Calculated properties

Q: What does PBE+D3(BJ) give for SnS2 in Fd-3m, No. 227?
A: The energy relative to the P63mc structure is 4.56 meV/atom.

Task: estimate the PET-OMAD-S (machine-learned potential) result for rock-salt SiC.
Answer: energy relative to the P63mc structure 657.4 meV/atom

Q: What does GGA-PBE give for zinc-blende MoN (remark: doubtful: it includes the strain energy of another functional's geometry)?
A: The energy relative to the P63mc structure is 344.8 meV/atom.

Task: estimate the GGA-PBEsol result for 15R-ZnS in R3m.
Answer: energy relative to the P63mc structure 0.31 meV/atom